Simulation summary

Q: What does PBEsol give for Ba<sub>2</sub>AlGa<sub>3</sub>O<sub>8</sub> (barium aluminum gallium oxide) in P1?
A: The mean electron mass is 0.38 electron masses.

Task: estimate the r2SCAN+D3(BJ) result for Li<sub>2</sub>HfCl<sub>6</sub> (lithium hafnium chloride) in R-3 (uniaxial ε_[11-20] = -3%, ε<sub>⊥</sub> = 0).
Answer: energy relative to the unstrained cell 3.508 meV/atom and uniaxial stress, positive in tension -1.761 GPa

Q: What does HSEsol give for YInV<sub>2</sub>O<sub>8</sub> (yttrium indium vanadium oxide) in I-4?
A: The theoretical band gap is 3.5 eV.

Task: estimate the PET-MAD-S 1.6 (machine-learned potential) result for ordered Mg<sub>0.5</sub>Zn<sub>0.5</sub>La<sub>2</sub> in P4/mmm.
Answer: bulk modulus 30 GPa

Task: estimate the MACE-MPA-0 (machine-learned potential) result for MgY<sub>3</sub>S (magnesium yttrium sulfide) in Pm-3m.
Answer: energy of formation -0.7 eV per atom

Q: What does PBEsol give for CuAgAl2O4 in P-3m1 (2 + 2 superlattice)?
A: The mean electronic relative permittivity is 5.813, the mean lattice thermal conductivity at 300 K is 36.71 W/(m K), the lattice thermal conductivity across the c axis at 300 K is 42.51 W/(m K), the lattice thermal conductivity along the c axis at 300 K is 25.09 W/(m K), the mean lattice thermal conductivity at 300 K with a single isotope of each element is 37.15 W/(m K) and the long-wavelength refractive index (mean over directions) is 2.411.

Q: What does AM05 give for the Ag-Al compound Ag<sub>5</sub>Al in P4/mmm?
A: The density of states within about 0.2 eV of the Fermi level is 0.285 states/eV per atom.

Task: estimate the PBEsol result for DyTi2Co2 in I4/mmm.
Answer: lattice constant a 4.087 Å, lattice constant c 9.739 Å, density 7.677 g/cm³, mean distance to the nearest neighbour 2.492 Å, shortest distance from Co to its first shell of neighbours 2.251 Å and longest distance from Co to its first shell of neighbours 2.427 Å

Q: What does PBEsol give for CePdP (cerium palladium phosphide) in P6<sub>3</sub>/mmc (remark: without LO-TO splitting)?
A: The top optical phonon is 319 cm⁻¹.

Q: What does PBEsol+DMFT give for CuCl<sub>3</sub> (copper chloride) in C2/m (remark: not the ground state)?
A: The largest lasting moment of a d shell in the paramagnet is 0.065 μB, the largest instantaneous moment of a d shell is 0.501 μB and the mass enhancement of the quasiparticles is 1.023.

Task: estimate the r2SCAN+D3(BJ) result for Zn<sub>2</sub>Ga<sub>2</sub>O<sub>5</sub> (zinc gallium oxide) in R3m.
Answer: energy of formation -1.9 eV per atom

Q: What does GFN1-xTB (tight binding) give for InGa<sub>5</sub>P<sub>6</sub> (indium gallium phosphide) in Pmm2?
A: The bulk modulus is 71 GPa.

Q: What does r2SCAN+rVV10 give for Mo2S2SeTe in Cm (+2% biaxial strain in the (100) plane)?
A: The theoretical smallest direct gap is 1.077 eV.

Q: What does PET-OMat-S+D3(BJ) (machine-learned potential) give for K<sub>2</sub>TiH<sub>6</sub> (potassium titanium hydride) in P-62m?
A: The shear modulus (Hill average) is 37.03 GPa, the Young's modulus (Hill average) is 85.82 GPa, the elastic constant C11 is 89.90 GPa, the elastic constant C12 is 17.25 GPa, the elastic constant C13 is 10.89 GPa and the elastic constant C33 is 121.6 GPa.

Task: estimate the r2SCAN result for YScO<sub>2</sub>S in P4mm.
Answer: lowest optical phonon at the zone centre (negative if imaginary) 143.1 cm⁻¹, mean electronic relative permittivity 4.557, mean lattice thermal conductivity at 300 K 14.13 W/(m K), lattice thermal conductivity across the c axis at 300 K 16.21 W/(m K), mean lattice thermal conductivity at 300 K with a single isotope of each element 14.16 W/(m K) and long-wavelength refractive index (mean over directions) 2.135

Q: What does r2SCAN+SOC give for the Sr-Sc compound Sr<sub>2</sub>Sc in R-3m?
A: The density of states within about 0.2 eV of the Fermi level is 2.243 states/eV per atom and the mean Fermi velocity is 1.337 10⁵ m/s.

Task: estimate the HSE06 result for the Ag-Al compound Ag<sub>3</sub>Al in P-6m2.
Answer: theoretical band gap 0.0 eV

Q: What does PET-MAD-S 1.6 (machine-learned potential) give for AgAl<sub>2</sub>AsTe<sub>2</sub> in I-4m2?
A: The elastic constant C44 is 25.24 GPa, the Poisson's ratio (Hill average) is 0.317, the longitudinal speed of sound in a polycrystal is 4.072 km/s, the transverse speed of sound in a polycrystal is 2.110 km/s and the elastic Debye temperature is 231.6 K.

Q: What does MEAM (force field) give for L12 FePd<sub>3</sub> (biaxially strained by +1.5% in the (110) plane)?
A: The lowest optical phonon at the zone centre (negative if imaginary) is 113.7 cm⁻¹.

Q: What does PBEsol give for KAgZrF<sub>6</sub> (potassium silver zirconium fluoride) in P312 (external pressure of 10 GPa) (remark: without LO-TO splitting)?
A: The top optical phonon is 602 cm⁻¹.

Q: What does PBEsol give for Heusler MgPd<sub>2</sub>In (remark: without LO-TO splitting)?
A: The top optical phonon is 252 cm⁻¹.

Task: estimate the optB88-vdW result for WS<sub>2</sub> (tungsten sulfide) in R-3m.
Answer: lowest optical phonon at the zone centre (negative if imaginary) 213.0 cm⁻¹

Q: What does vdW-DF2 give for ScZnRhO<sub>4</sub> (scandium zinc rhodium oxide) in Imma?
A: The energy of formation is -2.3 eV per atom.

Task: estimate the B1WC result for InBPSb in R3m (-1.5% uniaxial strain along [0001], other dimensions held).
Answer: theoretical band gap 1.2 eV

Task: estimate the PBEsol result for the Nb-Cr-Mo compound Nb<sub>2</sub>CrMo<sub>3</sub> in R-3m.
Answer: energy of formation 0.1 eV per atom

Task: estimate the r2SCAN result for the Ca-Cu-In compound CaCu<sub>4</sub>In in F-43m.
Answer: resistivity at 300 K 15 μΩ cm

Task: estimate the r2SCAN result for BaMg<sub>3</sub>SnN<sub>4</sub> (barium magnesium tin nitride) in Cm.
Answer: volume 15 Å³ per atom

Q: What does AK13 give for davemaoite (CaSiO<sub>3</sub>) in Pm-3m (uniaxial strain ∥ [001]: +2%)?
A: The mean electronic relative permittivity is 3.485, the long-wavelength refractive index (mean over directions) is 1.867 and the birefringence (extraordinary less ordinary index) is 0.010.
Measurements on unstrained CaSiO3 (wollastonite, P-1) find a refractive index of 1.632 (at 589 nm, single listed value). Measurements on unstrained CaSiO3 (wollastonite, triclinic, P-1) find a size of the birefringence of 0.014 (at 589 nm, natural mineral).

Q: What does HSE06 give for Y<sub>10</sub>PN in P2/m (biaxially strained by +3% in the (001) plane)?
A: The theoretical band gap is 0.0 eV.

Task: estimate the PBEsol result for the Rh-Cu-Al compound RhCu<sub>4</sub>Al<sub>5</sub> in P4/m.
Answer: lowest optical phonon at the zone centre (negative if imaginary) 101.5 cm⁻¹, resistivity from phonons at 300 K (in the basal plane) 10.66 μΩ cm, resistivity from phonons at 300 K (along c) 9.871 μΩ cm, electron-phonon coupling constant λ 0.327 and electrons' mean free path at 300 K 15.72 nm

Q: What does r2SCAN+rVV10+SOC give for Si<sub>3</sub>CGe<sub>2</sub> in I-4m2?
A: The energy of formation is 0.3 eV per atom.

Task: estimate the MACE-MPA-0 (machine-learned potential) result for Sr3NbSn2O9 in P-3m1 (on the lattice of Ba3NbSn2O9) (remark: without LO-TO splitting).
Answer: top optical phonon 525 cm⁻¹